Within SevenNet-0 (machine-learned potential), TaNbO4 [P21/c] is found to have a polycrystalline shear modulus in the Voigt-Reuss-Hill approximation of 66.67 GPa, a VRH Young's modulus of 181.1 GPa, a polycrystalline Poisson's ratio ν (Hill average) of 0.358, an aggregate compressional wave velocity V$_P$ of 6.263 km s⁻¹, a S-wave velocity of the polycrystalline material of 2.944 km s⁻¹ and a θ$_D$^el of 429.1 K. Within Tersoff (force field), ordered Si$_{0.5}$Ge$_{0.5}$ [P6$_3$mc] (initial symmetry P63mc) is found to have a polycrystalline shear modulus in the Voigt-Reuss-Hill approximation of 56.22 GPa, a VRH Young's modulus of 138.6 GPa, a single-crystal elastic constant C11 of 165.4 GPa, a single-crystal elastic constant C12 of 53.77 GPa, a single-crystal elastic constant C13 of 40.47 GPa and a single-crystal elastic constant C33 of 176.2 GPa. NbTa$_5$C$_6$ [Pmmm] was studied in PET-MAD-S 1.6 (machine-learned potential), where its polycrystalline shear modulus in the Voigt-Reuss-Hill approximation equals 137.4 GPa and its VRH Young's modulus equals 348.5 GPa. Within SevenNet-0+D3(BJ) (machine-learned potential), ordered K$_{0.5}$Li$_{0.5}$TaO$_3$ [Pmm2] is found to have a polycrystalline shear modulus in the Voigt-Reuss-Hill approximation of 82.05 GPa, a VRH Young's modulus of 211.1 GPa, a polycrystalline Poisson's ratio ν (Hill average) of 0.286, an aggregate compressional wave velocity V$_P$ of 6.451 km s⁻¹, a S-wave velocity of the polycrystalline material of 3.531 km s⁻¹ and a θ$_D$^el of 502.2 K. Within EAM (force field), Al$_3$Co [P4/mmm] is found to have a polycrystalline shear modulus in the Voigt-Reuss-Hill approximation of 37.82 GPa, a VRH Young's modulus of 99.09 GPa, a single-crystal elastic constant C11 of 152.0 GPa, a single-crystal elastic constant C12 of 53.91 GPa, a single-crystal elastic constant C13 of 69.53 GPa and a single-crystal elastic constant C33 of 101.8 GPa. Fe$_2$CuSe$_4$ [Fd$\bar{3}$m] was studied in SevenNet-l3i5 (machine-learned potential), where its polycrystalline shear modulus in the Voigt-Reuss-Hill approximation equals 24.57 GPa, its VRH Young's modulus equals 67.23 GPa, its single-crystal elastic constant C11 equals 114.6 GPa, its single-crystal elastic constant C12 equals 70.03 GPa, its single-crystal elastic constant C44 equals 26.24 GPa and its polycrystalline Poisson's ratio ν (Hill average) equals 0.368. RuMoN2 [P-3m1] was studied in PET-OMat-S (machine-learned potential), where its polycrystalline shear modulus in the Voigt-Reuss-Hill approximation equals 114.8 GPa, its VRH Young's modulus equals 306.2 GPa, its single-crystal elastic constant C11 equals 379.6 GPa, its single-crystal elastic constant C12 equals 253.0 GPa, its single-crystal elastic constant C13 equals 240.0 GPa and its single-crystal elastic constant C33 equals 585.8 GPa. ordered In$_{0.25}$Ga$_{0.75}$Se$_{0.75}$S$_{0.25}$ [P3m1] was studied in SevenNet-l3i5+D3(BJ) (machine-learned potential), where its polycrystalline shear modulus in the Voigt-Reuss-Hill approximation equals 14.24 GPa, its VRH Young's modulus equals 37.79 GPa, its single-crystal elastic constant C11 equals 78.04 GPa, its single-crystal elastic constant C12 equals 36.09 GPa, its single-crystal elastic constant C13 equals 15.63 GPa and its single-crystal elastic constant C33 equals 51.16 GPa. Within MACE-MPA-0+D3(BJ) (machine-learned potential), Hf$_2$ScKO$_6$ [Amm2] is found to have a polycrystalline shear modulus in the Voigt-Reuss-Hill approximation of 68.41 GPa, a VRH Young's modulus of 176.6 GPa, a polycrystalline Poisson's ratio ν (Hill average) of 0.291, an aggregate compressional wave velocity V$_P$ of 5.991 km s⁻¹, a S-wave velocity of the polycrystalline material of 3.255 km s⁻¹ and a θ$_D$^el of 450.6 K. Fe$_2$NbZr [Amm2] was studied in PET-OMat-S (machine-learned potential) (remark: doubtful: it relaxed to a cell whose proportions differ from the given one's by over 8%), where its polycrystalline shear modulus in the Voigt-Reuss-Hill approximation equals 28.24 GPa, its VRH Young's modulus equals 78.17 GPa, its polycrystalline Poisson's ratio ν (Hill average) equals 0.384, its aggregate compressional wave velocity V$_P$ equals 4.351 km s⁻¹, its S-wave velocity of the polycrystalline material equals 1.890 km s⁻¹ and its θ$_D$^el equals 254.7 K. Within SevenNet-0 (machine-learned potential), Be$_7$HgS$_6$Te$_2$ [P3m1] is found to have a polycrystalline shear modulus in the Voigt-Reuss-Hill approximation of 27.31 GPa, a VRH Young's modulus of 71.70 GPa, a single-crystal elastic constant C11 of 92.53 GPa, a single-crystal elastic constant C12 of 45.64 GPa, a single-crystal elastic constant C13 of 41.61 GPa and a single-crystal elastic constant C33 of 138.6 GPa. Within DFT-PBEsol, wurtzite AlN [P63mc] is found to have a polycrystalline shear modulus in the Voigt-Reuss-Hill approximation of 119.8 GPa, a VRH Young's modulus of 300.0 GPa, a single-crystal elastic constant C11 of 381.3 GPa, a single-crystal elastic constant C12 of 137.7 GPa and a single-crystal elastic constant C13 of 107.4 GPa. In the lab, it shows a shear modulus of 128 GPa (isotropic average), a Young's modulus of 308 GPa (ceramic, 298 K, dense), a C11 of 410 GPa, a C12 of 145 GPa (wurtzite) and a C13 of 99 GPa. Within DFT-PBE, ordered CuIn$_{0.5}$Ga$_{0.5}$O$_2$ [P$\bar{3}$m1] is found to have a polycrystalline shear modulus in the Voigt-Reuss-Hill approximation of 41.71 GPa, a VRH Young's modulus of 113.1 GPa, a single-crystal elastic constant C11 of 170.6 GPa, a single-crystal elastic constant C12 of 78.73 GPa and a single-crystal elastic constant C13 of 95.54 GPa. Within DFT-PBEsol, ordered CdSe$_{0.75}$Te$_{0.25}$ [P3m1] is found to have a polycrystalline shear modulus in the Voigt-Reuss-Hill approximation of 13.95 GPa, a VRH Young's modulus of 38.19 GPa, a single-crystal elastic constant C11 of 67.86 GPa, a single-crystal elastic constant C12 of 41.68 GPa, a single-crystal elastic constant C13 of 34.81 GPa and a single-crystal elastic constant C33 of 77.32 GPa. Al$_2$YN$_3$ [P2$_1$/m] was studied in DFT-PBEsol, where its polycrystalline shear modulus in the Voigt-Reuss-Hill approximation equals 112.0 GPa, its VRH Young's modulus equals 269.1 GPa, its polycrystalline Poisson's ratio ν (Hill average) equals 0.201, its aggregate compressional wave velocity V$_P$ equals 7.880 km s⁻¹ and its S-wave velocity of the polycrystalline material equals 4.819 km s⁻¹. Within Stillinger-Weber (force field), ordered HgS$_{0.8}$Se$_{0.2}$ [I$\bar{4}$m2] is found to have a polycrystalline shear modulus in the Voigt-Reuss-Hill approximation of 22.94 GPa, a VRH Young's modulus of 61.53 GPa, a single-crystal elastic constant C11 of 98.27 GPa, a single-crystal elastic constant C12 of 42.61 GPa, a single-crystal elastic constant C13 of 53.13 GPa and a single-crystal elastic constant C33 of 87.39 GPa. Within PET-MAD-S 1.6 (machine-learned potential), MgNaF$_3$ [Cmcm] (Cmc2₁ starting structure) is found to have a polycrystalline shear modulus in the Voigt-Reuss-Hill approximation of 38.43 GPa, a VRH Young's modulus of 97.99 GPa, a relative energy vs. the Pnma polymorph of 27.32 meV atom⁻¹, a polycrystalline Poisson's ratio ν (Hill average) of 0.275, an aggregate compressional wave velocity V$_P$ of 6.232 km s⁻¹ and a S-wave velocity of the polycrystalline material of 3.471 km s⁻¹. When MgNaF3 (orthorhombic perovskite) is measured, the shear modulus is 46.7 GPa (298 K, isotropic average). Within MACE-MPA-0 (machine-learned potential), GaSc$_2$YN$_4$ [I4/mmm] is found to have a polycrystalline shear modulus in the Voigt-Reuss-Hill approximation of 112.5 GPa, a VRH Young's modulus of 278.1 GPa, a single-crystal elastic constant C11 of 307.5 GPa, a single-crystal elastic constant C12 of 88.65 GPa, a single-crystal elastic constant C13 of 112.0 GPa and a single-crystal elastic constant C33 of 351.4 GPa. Within PET-OMat-S (machine-learned potential), Al$_2$Ni$_3$Ti$_3$ [Pm] is found to have a polycrystalline shear modulus in the Voigt-Reuss-Hill approximation of 32.77 GPa and a VRH Young's modulus of 90.59 GPa. Within DFT-PBEsol, ordered LiGa$_{0.5}$Al$_{0.5}$O$_2$ [C2/m] is found to have a polycrystalline shear modulus in the Voigt-Reuss-Hill approximation of 92.67 GPa, a VRH Young's modulus of 227.9 GPa, a polycrystalline Poisson's ratio ν (Hill average) of 0.230, an aggregate compressional wave velocity V$_P$ of 7.854 km s⁻¹ and a S-wave velocity of the polycrystalline material of 4.652 km s⁻¹. Within DFT (LDA), ordered W$_{0.75}$Mo$_{0.25}$O$_3$ [P4/mmm] is found to have a polycrystalline shear modulus in the Voigt-Reuss-Hill approximation of 130.2 GPa, a VRH Young's modulus of 333.5 GPa, a single-crystal elastic constant C11 of 659.0 GPa, a single-crystal elastic constant C12 of 50.74 GPa and a single-crystal elastic constant C13 of 49.01 GPa. CsYF4 [R-3m] was studied in DFT-PBEsol, where its polycrystalline shear modulus in the Voigt-Reuss-Hill approximation equals 24.93 GPa, its VRH Young's modulus equals 64.82 GPa, its single-crystal elastic constant C11 equals 87.53 GPa, its single-crystal elastic constant C12 equals 44.52 GPa and its single-crystal elastic constant C13 equals 32.14 GPa. Within GFN1-xTB (tight binding), rock-salt InN [Fm$\bar{3}$m] is found to have a polycrystalline shear modulus in the Voigt-Reuss-Hill approximation of 71.63 GPa, a VRH Young's modulus of 179.8 GPa, a single-crystal elastic constant C11 of 284.6 GPa, a single-crystal elastic constant C12 of 41.30 GPa, a single-crystal elastic constant C44 of 49.50 GPa and a polycrystalline Poisson's ratio ν (Hill average) of 0.255. pyrite IrO$_2$ was studied in MACE-MPA-0 (machine-learned potential), where its polycrystalline shear modulus in the Voigt-Reuss-Hill approximation equals 120.1 GPa, its VRH Young's modulus equals 312.6 GPa, its energy relative to the rutile phase equals 82.02 meV atom⁻¹, its polycrystalline Poisson's ratio ν (Hill average) equals 0.301, its aggregate compressional wave velocity V$_P$ equals 5.885 km s⁻¹ and its S-wave velocity of the polycrystalline material equals 3.139 km s⁻¹.